Calculated properties

In2O3 in the amorphous state, O atom (bonded to 4 In at 2.15 to 2.38 Å), quenched structure 4, no defects | r2SCAN with semicore states (remark: such values missed their lab check; a learned potential made the glass) | NQCC C_Q for ¹⁷O: -2.75 MHz
gaseous Hf(C8H11)2Cl2 (C8H11 has SMILES Cc1c[c-](C)cc1C), from the crystal with space group C2/c, 2 formula units per primitive cell, hypothetical packing copied from the Zr analogue | rev-vdW-DF2 | dipole moment magnitude: 4.30 D | mean Hf-Cl bond length: 2.408 Å | mean Hf-C bond length: 2.517 Å
gas-phase dissociative electron attachment e⁻ + BCl2(OtBu) → BCl2⁻ + OtBu | ωB97M-V//ωB97X-D3(BJ) (remark: not checked against measurements) | 0 K thermochemical limit for the reaction: 4.46 eV
monoclinic HfO2 in P21/c, Al on Hf's site next to interstitial H, charge +1, spin 1/2, about C1 symmetry, nucleus: Hf with 7 O at 2.03 to 2.20 Å, 2.2 Å from the atom with the most spin | r2SCAN on HSE06 geometries (remark: a lower, rearranged state exists; the isotropic part lacks core polarization) | A_iso(¹⁷⁷Hf): -15.3 MHz | ¹⁷⁷Hf dipolar HFC A_dip (A∥ = A_iso + 2A_dip): -0.66 MHz
loss of one H atom from adsorbed TaHF4 to the surface, forming TaF4* and H*, on Al-terminated Al3Ta(110) | harmonic transition-state theory on optB88-vdW//rev-vdW-DF2 (remark: the same calculation in rev-vdW-DF2 missed its lab check on barriers) | log10 of the forward rate coefficient in s⁻¹ at 200 °C: 10.1 | log10 of the forward rate coefficient in s⁻¹ at 300 °C: 10.7 | log10 of the forward rate coefficient in s⁻¹ at 400 °C: 11.1 | log10 of the reverse rate coefficient in s⁻¹ per surface site at 300 °C, for unit coverages of the reacting species: 12.3
tetragonal P42/nmc HfO2 with In and Ta substituting 6.25% and 6.25% of the cations, respectively, stress-free, Hf28In2Ta2O64 SQS supercell, one configuration | r2SCAN+rVV10 | effective CN of In: 5.9 | mean bond length of indium atoms: 2.171 Å | effective CN of Hf: 6.5 | mean bond length of hafnium atoms: 2.131 Å | effective CN of Ta: 5.1 | mean bond length of tantalum atoms: 1.968 Å
dehydrated a-SiO2 (strained, exposed Si sites, 1.4 free OH nm⁻²), surface Si atom (bonded to 4 O, and to O of the adsorbate; 1.5 Å below the adsorbate-free surface's top heavy atom) beside intact adsorbed BuOH, 0.69 nm⁻² coverage | r2SCAN ΔSCF on r2SCAN+rVV10 geometries (remark: its lab check passed, but had no case like this; one small patch, and a learned potential made the glass; the surface is metastable, as it has a lower form) | Si 2p3/2 BE (vs. E_vac of the adsorbate-free surface, one-point calibration to experiment): 109.51 eV | Si 2p3/2 CLS relative to the substrate component: 0.70 eV | Si 2p3/2 BE shift from the substrate line (initial-state part only): 0.89 eV | final-state (screening) contribution to the Si 2p3/2 binding energy shift from the substrate line: -0.19 eV
amorphous TiO2 with 4.1 OH per nm², reaction O-H* + Ti(NMe2)4 → O-Ti(NMe2)3* + HNMe2 (Ti(NMe2)4 = tetrakis(dimethylamido)titanium) at a full inhibitor layer of aniline (bound by aniline + OH* → C6H6N* + H2O; 2.7 per nm²), 1.46 nm² cell | r2SCAN+rVV10 (remark: not checked against measurements; a surface atom is drawn up, over an unknown barrier; one patch of a glass that a learned potential made) | adsorbed-product state energy with respect to the isolated reactants: -1.65 eV | net reaction energy with reactants and products at infinite separation: -0.39 eV
formation of CH3CH(CH3)CH3* and RhCl2* from Rh(CH3CH(CH2)CH3)Cl2* and H* on the Al/Rh-terminated (110) facet of RhAl | harmonic transition-state theory on RPBE//rev-vdW-DF2 | base-10 logarithm of the per-site forward rate constant in s⁻¹ at 200 °C and unit coverages: 4.8 | base-10 logarithm of the per-site forward rate constant in s⁻¹ at 300 °C and unit coverages: 6.4 | base-10 logarithm of the per-site forward rate constant in s⁻¹ at 400 °C and unit coverages: 7.5 | log10 of the reverse rate coefficient in s⁻¹ per surface site at 300 °C, for unit coverages of the reacting species: -0.2
interstitial H at the (011) twin boundary in MnP-type NiSi, 3.01 solute atoms per nm² | PBEsol + Landauer transport (remark: the same calculation in r2SCAN missed its lab check on pure metals' clean boundaries; may not be converged) | increase in resistance-area product over the clean boundary: 0.080 fΩ m² | RA product: 1.86 fΩ m² | mean reflection coefficient for electrons: 51.4 % | Landauer conductance per unit area: 0.2769 ×10¹⁵ S/m²
In-Ga-Zn oxide (amorphous, 1:2:1 metal atomic ratio), Ga atom (bonded to 4 O; 3.03 Å from the defect) at interstitial H (charge -1; as H on metal; nearest metals Zn at 1.8 Å, In at 1.9 Å, Zn at 2.8 Å, Ga at 3.0 Å and Zn at 3.2 Å) | r2SCAN (remark: not checked against measurements; a learned potential made the glass; usually not the lowest form at this charge; includes a lasting rearrangement of the glass; without the cell's charged background, about 0.2 eV higher per unit of positive charge; with the core hole its sign may differ) | initial-state contribution to the Ga 1s binding energy shift from the average over Ga atoms in the defect-free film: 0.28 eV | initial-state Ga 1s core-level binding energy shift relative to the same atom in the defect-free structure: 0.09 eV
Si(CH3)3(NHSiH3) + H2O reaction yielding Si(OH)(CH3)3 + SiH3(NH2) in water, 1 M in pure H2O, no dissociation, no explicit solvent waters | LC-ωPBE-D3(BJ)/SMD//B3LYP-D4 (remark: checked against only a few measurements) | Δ_rG(25 °C): -34.5 kJ mol⁻¹
cubic Y2O3 in Ia-3, nitrogen atom occupying an oxygen lattice site (N_O), charge +3, spin 1, about C1 symmetry, nucleus: Y with 6 O at 2.13 to 2.63 Å, 3.39 Å from the atom with the most spin | r2SCAN on HSE06 geometries (remark: this charge is never the stable one) | spin-up minus spin-down electron count in the atom's Voronoi cell: 0.005 electrons
lone Zn atom on a substrate-free pristine 1T-TiS2 single layer, at its landing site | r2SCAN+rVV10 (remark: the spin state depends on the k-mesh) | Hirshfeld-partitioned spin magnetization on Zn: 0.01 μ_B | total spin magnetic moment: 0.98 μ_B
CNH2* → NH2* + C* on Si-terminated tetragonal MoSi2(112) | harmonic transition-state theory on RPBE//rev-vdW-DF2 | log10 of the forward rate coefficient in s⁻¹ at 200 °C: 0.5 | log10 of the forward rate coefficient in s⁻¹ at 300 °C: 2.6 | log10 of the forward rate coefficient in s⁻¹ at 400 °C: 4.0
amorphous InGaZnO4 quenched at 270 K/ps, Zn atom (bonded to 4 O; 3.60 Å from the defect) at interstitial H (charge -1; as a hydroxyl; nearest metals Zn at 2.4 Å, Zn at 2.5 Å, In at 2.7 Å, In at 2.8 Å and Ga at 3.2 Å) | LAK on r2SCAN geometries (remark: such values missed their lab check; a learned potential made the glass; metals trap two of the electrons, and in HSE06 such forms are almost never as stable as charge +1) | C_Q(⁶⁷Zn): -30.1 MHz
Rh in Fm-3m, Al-O pair (Al on Rh's site and interstitial O), supercell with 108 lattice sites | PBEsol on rescaled r2SCAN geometries (remark: not checked against measurements; the interaction reaches far, so further shells and periodic images may matter) | binding energy (most stable structure identified, positive for attraction and negative for repulsion): 0.858 eV
formation of Ti(SiH2Cl)Cl3 from TiCl4 and SiH2 via gas-phase insertion | r2SCAN-D4//ωB97X-D3(BJ) (remark: the same calculation in ωB97M-V missed its lab check on transition metals' reaction enthalpies) | enthalpy of reaction at 298 K: -164.3 kJ mol⁻¹
S substituting for Si at the coincidence interface of C54 TiSi2(001) with Ti-terminated TiN(111), substituting for Si 1.1 Å from the interface plane, one solute atom per 1.38 nm², matched at 7:19 surface cells, rotated by 4.2°, TiN strained by -3.1% and -3.6%, with a the shortest axis and c the longest | r2SCAN (remark: not checked against measurements; an idealized interface, with no sites tried inside the TiN; may not be fully relaxed; the host has moments that may be an artifact; the interface was relaxed in a higher electronic state) | energy of the segregated solute minus that of the solute on a substitutional site in bulk TiSi2: -0.51 eV
the reaction Mo(CH2CHCH2)4(g) + 24 N2O(g) → Mo(s) + 12 CO2(g) + 10 H2(g) + 24 N2(g) | CCSD(T) with measured sublimation enthalpies | heat of reaction at 298 K (ΔH): -73.44 eV
In-Ga-Zn oxide (amorphous, 1:3:6 metal atomic ratio), O atom (bonded to 3 Zn; 3.06 Å from the defect) at an O vacancy holding one H (charge +1; as H on metal; the missing O was bonded to 1 Ga and 3 Zn; nearest metals Zn at 1.7 Å, Zn at 1.9 Å, Zn at 2.2 Å, Ga at 2.9 Å and Zn at 2.9 Å) | LAK on r2SCAN geometries (remark: such values missed their lab check; a learned potential made the glass) | NQCC C_Q for ¹⁷O: 4.40 MHz
reaction Ru(C6H6)* → Ru* + C6H6* on Ru/Si-terminated CsCl-type RuSi(110) | RPBE//rev-vdW-DF2 (remark: only an estimate, as no saddle converged; the top lies below the separated reactants or products) | activation energy (E_a) relative to the adsorbed reactant state: 1.87 eV
gaseous ReF4⁺, triplet, cation of: rhenium tetrafluoride | ωB97X-D3(BJ) | zero-point vibrational energy (ZPVE): 0.229 eV | minimum harmonic frequency ω_min: 76 1/cm | harmonic wavenumber of the highest-frequency mode: 820 1/cm
Re–Re pair (neutral atoms, isolated), lowest-lying state found, measured from the free-atom dissociation limit | scalar-relativistic r2SCAN (remark: not checked against measurements) | interaction energy ΔE_int at 1 Å: 275.9 eV
CH3F adsorbed on bare Ge(100), with buckled dimers (p(2×2)), coverage 0.78 per nm², intact | ωB97M-V//r2SCAN+rVV10 (remark: the same calculation in r2SCAN+rVV10 missed its lab check) | adsorption energy, negative when adsorption is favourable: -0.51 eV
rearranged form of bare C54-TiSi2(001), after adsorbing 7.7 H per nm², removal of one surface atom as Ti(g), 1.57 nm² surface cell | RPBE//r2SCAN+rVV10 (remark: not checked against measurements; a rebuilt layer, which a real surface needn't reach; an upper bound) | energy of removal at the most favourable site found, using surface ligands where any are needed: 7.12 eV
interstitial hydrogen near the interfaces of a HfO2/SiO2 bilayer dielectric on Si(001), d = 0.2 Å into a-SiO2 from interface #1, Si(001) (upper face)/SiO2, CN = 2 (to Si) for q = +1, CN = 1 (to Si) for q = -1 | HSE06 (remark: one site in one model) | net spin polarization N↑ − N↓ in charge state -1: 0.00 μ_B | minimum bond length at the H atom (H–Si bond), charge state -1: 1.527 Å | q_IAO(H), charge state -1: -0.19 e
Si22C22O33H66 supercell representing low-k OSG (SiCOH) with one terminal methyl per Si, reaction Si-CH3 + HF → Si-F + CH4 of one molecule with one Si-CH3 bond, for one representative 1.84 Å Si–C bond, attacked Si coordinated by 3 O and 1 C, leaving C by 3 H and 1 Si, at 109°, 111° and 113° to the breaking bond | r2SCAN+rVV10 (remark: not checked against measurements; the glass is a bond-switching model) | energy of the pre-reaction complex relative to the gas-phase molecule and the bare glass: -0.44 eV
amorphous In-Ga oxide (In:Ga = 1:5), Ga atom (bonded to 4 O and 1 H; to 5 O without the defect; 1.87 Å from the defect) at an O vacancy holding one H (charge +1; as H on metal; the missing O was bonded to 3 Ga; nearest metals Ga at 1.9 Å, Ga at 2.1 Å, Ga at 2.3 Å, In at 3.0 Å and Ga at 3.4 Å) | HSE06 on r2SCAN geometries (remark: such values missed their lab check; a learned potential made the glass) | ⁷¹Ga quadrupolar coupling constant C_Q: -29.8 MHz
gas-phase reaction AlEt3(CO) → AlEt3 + CO | a collision-limit estimate on PBE0-D3(BJ) (remark: not checked against measurements) | log₁₀ of the upper-bound high-pressure-limit rate coefficient in s⁻¹ at 200 °C: 12.9
the gas-phase ion-pair formation e⁻ + HfClBr → HfBr⁺ + Cl⁻ + e⁻ | ωB97M-V//ωB97X-D3(BJ) (remark: not checked against measurements; spin-contaminated) | 0 K thermochemical limit for the reaction: 8.64 eV
hydroxylated monoclinic ZrO2(-111), with 4.5 bridging OH per nm², MoO2Cl2 adsorbed on a full inhibitor layer of acetylacetone (enol) (bound by Hacac + OH* → C5H7O2* + H2O; 3.0 per nm²), less one molecule per cell,, 1.33 nm² cell | HSE06-D3(BJ)//r2SCAN+rVV10 (remark: not checked against measurements; the reference layer relaxed to a lower form) | adsorption energy for molecular (undissociated) adsorption, negative if favourable: -1.67 eV